Computed values

tetragonal LuB4 (P4/mbm, tetragonal), r²SCAN geometry by r2SCAN + spin-orbit coupling + Boltzmann transport with a constant mean free path (remark: not checked against measurements) → transverse orbital magnetoresistance Δρ/ρ at Bλ = 100 T nm (averaged over three axes) 3.9 %, transverse orbital magnetoresistance Δρ/ρ at Bλ = 1000 T nm (averaged over three axes) 100 %, longitudinal Lorentz-force magnetoresistance Δρ/ρ0 (three-axis mean, B × mean free path = 100 T nm) 1.5 %, longitudinal Lorentz-force magnetoresistance Δρ/ρ0 (three-axis mean, B × mean free path = 1000 T nm) 24 %
adsorbed BBB on Al-terminated Al3Ta(110) by rev-vdW-DF2 → shortest adsorbate-to-substrate B–Al bond distance 2.05 angstrom, shortest adsorbate-to-substrate B–Ta bond distance 2.26 angstrom, longest boron-boron bond length in the adsorbate 1.69 angstrom
orthorhombic PdSi (Pnma, orthorhombic), N at an interstitial site by r2SCAN + defect scattering theory (remark: not checked against measurements) → isotropic average of the dilute-limit defect resistivity per at.% 28.1 μΩ cm per at.%, dilute-limit defect resistivity per at.% for current along a 21.2 μΩ cm per at.%, dρ_0,b/dc (c → 0) 29.0 μΩ cm per at.%, out-of-plane (c-axis) residual resistivity per at.%, dilute limit 34.1 μΩ cm per at.%
the Si vacancy on Si-terminated A15 Mo3Si(210), ideal cut, lowest-energy termination by PBEsol (remark: not checked against measurements; this ideal face wouldn't be stable in equilibrium) → effective energy of formation at 300 °C with respect to the bulk stoichiometric crystal 1.87 eV
an isolated pair of neutral Al and Au atoms, lowest electronic state found, relative to the separate atoms by scalar-relativistic LDA (remark: not checked against measurements) → interaction energy at a separation of 0.6 Å 827.9 eV, interaction energy at a separation of 0.7 Å 490.0 eV, interaction energy at a separation of 0.8 Å 302.8 eV, interaction energy at a separation of 0.9 Å 191.2 eV, interaction energy at a separation of 1 Å 120.4 eV, interaction energy at a separation of 1.1 Å 75.37 eV
Cu in place of one Ir atom 0.8 Å below the Si-terminated IrSi(011) surface, axes b < a < c by RPBE on rescaled rev-vdW-DF2 geometries (remark: the same calculation in rev-vdW-DF2 missed its lab check on pure metals) → formation energy of substitutional Cu on the Ir site (referenced to the elemental solids) 0.54 eV, solute segregation energy (zero at the corresponding site 3.5 Å deep, negative where this site is more stable) -0.17 eV
cubic CoAl (Pm-3m, cubic), Co lattice sites left vacant at random, c = 6.1/100 per lattice site, or 12% relative to Co sites only by PBEsol → typical nearest-neighbor distance d(Co–Co) 2.78 angstrom, typical dNN(Co→Al) 2.42 angstrom, typical nearest-neighbor distance d(Al–Al) 2.75 angstrom
a-InGaO (In:Ga = 1:1), In atom (bonded to 6 O; 4.00 Å from the defect) at interstitial H (charge +1; as a hydroxyl; nearest metals In at 2.7 Å, Ga at 2.7 Å, In at 2.7 Å, Ga at 2.8 Å and In at 2.9 Å) by HSE06 on r2SCAN geometries (remark: such values missed their lab check, which had only other elements; a learned potential made the glass; includes a lasting rearrangement of the glass; the sign means little, as η is near 1) → ¹¹⁵In nuclear quadrupole coupling constant (C_Q) 163 MHz
layer-ordered wurtzite AlN with all dopants in every second basal plane (Mg on 12.5% and Hf on 12.5% of all cation sites), relaxed lattice, Al36Mg6Hf6N48 simulation cell by r2SCAN+rVV10 (remark: this method missed its lab check) → high-frequency dielectric constant perpendicular to the c axis 4.67, electronic contribution-only relative permittivity ε∞,33, 3 ∥ c 4.84
gas-phase reaction Si(CH3)2(N(CH3)2)2 + cyclo[OSiH2OSiH2] → Si(CH3)2(N(CH3)2)(OSiH2OSiH2N(CH3)2), second reactant: a molecular model of a siloxane ring of two Si; surface modeled: silica by transition-state theory with Eckart tunneling on ωB97M-V//ωB97X-D3(BJ) (remark: not checked against measurements; overstated, as the saddle lies below the reactants) → base-10 logarithm of the limiting high-pressure rate constant k∞ in cm³ molecule⁻¹ s⁻¹ at 100 °C -17.8, base-10 logarithm of the limiting high-pressure rate constant k∞ in cm³ molecule⁻¹ s⁻¹ at 200 °C -17.5, base-10 logarithm of the limiting high-pressure rate constant k∞ in cm³ molecule⁻¹ s⁻¹ at 300 °C -17.2, base-10 logarithm of the limiting high-pressure rate constant k∞ in cm³ molecule⁻¹ s⁻¹ at 400 °C -17.0
the aqueous conversion of [Sc(H2PO4)(H2O)5]²⁺ (octahedral, singlet, ligand bound by 1 phosphoryl O, protonated at phosphoryl O ×2) to [Sc(H2PO4)(H2O)7]²⁺ (square antiprismatic, singlet, ligand bound by 1 phosphoryl O, protonated at phosphoryl O ×2), balanced by liquid water; ligand, in any protonation state: phosphate by ωB97M-V/SMD//B3LYP-D4 with 12 explicit outer waters and a learned potential's vibrations (remark: not checked against measurements; unsure by about 10 kJ/mol) → standard Gibbs free energy change at 25 °C 2.0 kJ mol⁻¹
otherwise H-terminated Si(001)-(2×1), reaction Ge2H5* → GeH* + GeH4(g) (elimination from an adsorbed fragment; the group's GeH3 leaves with one of its own H atoms) at the two atoms of one dimer (Si-Ge2H5 and Si-H), 2.36 nm² surface cell by ωB97M-V//r2SCAN+rVV10 (remark: not checked against measurements) → ΔE_rxn (separated products) 1.67 eV, reaction energy with products still adsorbed 1.35 eV, energy needed to release the adsorbed product into the gas phase 0.33 eV
a-HfO2 (6.7 OH/nm²), dichlorobis(cyclopentadienyl)hafnium adsorbed on a full inhibitor layer of (dimethylamino)trimethylsilane (bound by SiMe3(NMe2) + H* → SiC3H9* + C2H7N; 2.5 per nm²), less one molecule per cell,, cell footprint 1.19 nm², gas pressure set to 10 Pa by transition-state theory on HSE06-D3(BJ)//r2SCAN+rVV10 (remark: not checked against measurements; one patch of a glass that a learned potential made; with estimated vibrations) → log10(θ) at adsorption-desorption equilibrium for the intact molecule, 250 °C, reactions ignored -1.8
LaF3(0001), reaction La* + 3 F* + 2 Si(CH3)3(OCH3)(g) → La vacancy + LaF(OCH3)2(g) + 2 SiF(CH3)3(g) at a top La atom (originally bonded to 9 F), 1.33 nm² cell by HSE06-D3(BJ)//r2SCAN+rVV10 (remark: r2SCAN+rVV10 missed its lab check on which materials etch) → overall ΔE per removed atom 6.08 eV
InGaZnO4 (P2/m), F on O's site next to Li on Zn's site, Ga and Zn ordered in rows, charge +1, spin 1/2, on the O site with 3 In and 1 Zn at a mean 2.12 Å, about Cs symmetry, nucleus: F with 1 Li at 2.08 Å and 3 In at 2.28 to 2.32 Å, part of the defect, 2.83 Å from the atom with the most spin by r2SCAN on HSE06 geometries → site spin magnetisation (Voronoi-cell integration) 0.003 electrons
monoclinic P21/c HfO2 with 18.8% cation-site Sm doping and 4.69% of O sites vacant for charge compensation, zero external stress, random alloy modelled by one Hf26Sm6O61 SQS by HSE06 on r2SCAN+rVV10 geometries (remark: not checked against measurements; 4f levels left out) → calculated VBM–CBM gap (counting any defect levels) 5.42 eV
Mo(CH3C(O)CC(CH3)O)(acac) adsorbed on Mo(110), acac: acetylacetonate by optB88-vdW//rev-vdW-DF2 (remark: the same calculation in rev-vdW-DF2 missed its lab check) → ΔEf [Mo(s), CH4(g), H2O(g), H2(g) reference] 5.34 eV
Sb_Zr defect 4.3 Å beneath the Si-terminated (021) surface of ZrSi2, axes c < a < b by RPBE on rescaled rev-vdW-DF2 geometries (remark: the same calculation in rev-vdW-DF2 missed its lab check on pure metals) → substitutional impurity formation energy (μ_Sb set by gaseous SbH3 minus 3/2 H2, μ_Zr by bulk solid Zr) 3.99 eV
the aqueous oxidation of the Ge-Si bond of Ge(SiH3)(OH)2-SiH3 (a cluster model of SiGe) by H2O2, 2 further explicit waters, etchant at 1 mol/L, multistep oxidation by LC-ωPBE-D3(BJ)/SMD//B3LYP-D4 (remark: this method missed its lab check) → ΔGRC relative to isolated reactants (T = 25 °C) 16.4 kJ mol⁻¹, G_rel of the first intermediate (uncleaved bond) at 25 °C, referenced to the free reactants 85.4 kJ mol⁻¹, Gibbs energy of the second intermediate relative to the separated reactants (with the bond whole, 25 °C) 88.8 kJ/mol, Gibbs energy of the third transition state relative to the separated reactants (Ge-O forms, Ge-Si breaks, O-O breaks and 3 H transfers, 25 °C) 116.8 kJ/mol, Gibbs free energy of the product complex relative to the separated reactants at 25 °C -436.7 kJ mol⁻¹
Ir(EtCp)(cod) adsorbed on Al/Ir-terminated IrAl(110) precovered with 4.5 Al per nm², 1.79 nm² cell, cod: 1,5-cyclooctadiene by RPBE//rev-vdW-DF2 (remark: the same calculation in rev-vdW-DF2 missed its lab check on clean surfaces) → adsorbate binding energy (negative = attractive) -1.26 eV
hydroxylated alpha-phase Al2O3 (0001) with 15.3 × 10¹⁴ bridging OH groups per cm², surface Al atom (bonded to 5 O; 1.3 Å below the adsorbate-free surface's top heavy atom) beside the adsorbed product of the step OH* + MeSO3H → O3SMe* + H2O, adsorbate coverage of 0.73 per nm² by r2SCAN ΔSCF on r2SCAN+rVV10 geometries (remark: its lab check passed, but had no case like this; the product may have lower forms) → Al 2p3/2 binding energy shift relative to the substrate peak 0.53 eV, initial-state component of the Al 2p3/2 binding energy shift with respect to the substrate line 0.34 eV, final-state component of the Al 2p3/2 CLS (referenced to the substrate line) 0.19 eV
hydrogen interstitial defect in amorphous In-Ga-Zn oxide of metal composition In:Ga:Zn = 10:1:1, independent structural model 4 with 177 atoms by HSE06 (remark: a learned potential made the glass; not checked against measurements; the RPA puts such levels lower in energy) → energy below the CB edge at which the formation energies of the most stable +1 site and the most stable -1 site cross (hydride only for charge -1) -1.15 eV, defect level +1/-1 below EC (positive = below the CBM), with each charge state at its minimum-energy site -0.94 eV
hexagonal LaCu2 (P6/mmm, hexagonal), r²SCAN geometry by LAK + Boltzmann transport with a constant mean free path (remark: the same calculation in r2SCAN missed its lab check; the mean Hall coefficient's sign depends on the scattering that is assumed) → ordinary RH at 295 K (H ∥ a, low-field limit, negative if electron-like) 0.268 ×10⁻¹⁰ m³/C, normal Hall coefficient at 295 K in a weak magnetic field parallel to c (negative for n-type conduction) -0.041 ×10⁻¹⁰ m³/C, ordinary ⟨RH⟩ (295 K, B → 0, orientation average) 0.165 ×10⁻¹⁰ m³/C
amorphous indium gallium zinc oxide with an atomic ratio of In:Ga:Zn = 4:1:1, In atom (bonded to 4 O; 3.53 Å from the defect) at an O vacancy (charge 0; the missing O was bonded to 3 In; nearest metals In at 1.5 Å, In at 1.9 Å, In at 2.9 Å, In at 3.5 Å and In at 3.7 Å) by r2SCAN (remark: not checked against measurements; a learned potential made the glass; the structure isn't a minimum in HSE06; with the core hole its sign may differ) → In 1s binding energy shift without final-state effects, relative to the In average in the defect-free film 0.70 eV, defect-induced initial-state shift in the In 1s binding energy of the same atom 0.01 eV
monoclinic P21/c Hf0.5Zr0.5O2 with 18.8% cation-site Dy doping and 4.69% of O sites vacant for charge compensation, zero external stress, random alloy modelled by one Hf13Zr13Dy6O61 SQS by r2SCAN+rVV10 → angle between the a and c axes of the monoclinic cell (β) 98.5 °, cell volume normalised by the number of cation sites 35.70 Å3
amorphous SiO2 with 4.1 OH per nm², reaction O-H* + SiCl4 → O-SiCl3* + HCl, 1.45 nm² cell by ωB97M-V//r2SCAN+rVV10 (remark: r2SCAN+rVV10 missed its lab check on barriers; one patch of a glass that a learned potential made; the adsorbed and transition states count from slightly different forms of the surface; the slab has a lower form) → activation barrier from the adsorbed state 1.17 eV
a-Ta2O5 (4.7 OH/nm²), reaction O-H* + MoF6 → O-MoF5* + HF, 1.27 nm² supercell by ωB97M-V//r2SCAN+rVV10 (remark: r2SCAN+rVV10 missed its lab check on barriers; a lower path may exist; a proton moves first, over the path's highest saddle; one patch of a glass that a learned potential made; other bonds change too; the slab has a lower form) → transition-state energy (relative to the separated reactants, after a proton's move) -1.46 eV
nitrogen-on-oxygen substitutional defect in amorphous indium-gallium-zinc oxide (In:Ga:Zn molar ratio of 2:1:3), threefold O site in the pristine host, with Zn at 1.89 Å and In at 2.05 and 2.12 Å by r2SCAN (remark: a learned potential made the glass; not checked against measurements, and a related check on crystals missed; a single hole may be bound too weakly; one site in one model) → effective correlation energy U 0.68 eV
nitrogen-on-oxygen substitutional defect in amorphous indium-gallium-zinc oxide (In:Ga:Zn molar ratio of 1:2:1), at the position of a host O atom formerly bound to Ga (1.82 Å), Ga (1.85 Å) and Ga (2.09 Å) by HISS (remark: a learned potential made the glass; not checked against measurements, and a related check on crystals missed; one site in one model; includes a lasting rearrangement of the glass) → transition level (+1/−1) below Ec 0.93 eV, transition level (+1/−1) above Ev 2.56 eV
gaseous WF5(OSiMe3)⁻, doublet, anion of: pentafluoro(trimethylsiloxo)tungsten by ωB97X-D3(BJ) → W Hirshfeld charge 0.70 e, least positive fluorine partial atomic charge (Hirshfeld) -0.30 e, maximum Hirshfeld partial charge among the F atoms -0.25 e, Hirshfeld charge on the trimethylsiloxo ligand -0.28 e, Hirshfeld ρs(W) 0.79, minimum Hirshfeld spin population on any F atom 0.00
Ru2Al3 (I4/mmm), Co on Al's site, the 2a Al site by r2SCAN (remark: not checked against measurements; it's magnetic in only some functionals) → defect formation energy relative to the lowest-energy Co site at the Ru-rich limit where a native defect becomes spontaneous 0.23 eV, defect formation energy relative to the lowest-energy Co site at the Al-rich limit where a native defect becomes spontaneous 2.62 eV, relative formation energy of Co (most stable site = 0) at chemical potentials midway between the two limits 0.84 eV
clean silicon (001) surface with a 2×1 reconstruction, reaction PH3(g) → PH2* + H* (dissociative adsorption; PH2 goes to the Si atom and H to the Ge atom) at neighbouring atoms of two dimers in one row (bare Si and bare Ge), 2.36 nm² surface cell by transition-state theory on r2SCAN+rVV10 (remark: this method missed its lab check on barriers; a state with two lone dangling bonds may have a lower, spin-polarized form) → common logarithm of the rate constant in s⁻¹ for the adsorbed reactant to cross the barrier at 400 °C 8.8, common logarithm of the rate constant in s⁻¹ for the adsorbed reactant to cross the barrier at 600 °C 9.7, common logarithm of the rate constant in s⁻¹ for the adsorbed reactant to cross the barrier at 800 °C 10.2, common logarithm of the rate constant in s⁻¹ for the adsorbed reactant to cross the barrier at 1000 °C 10.6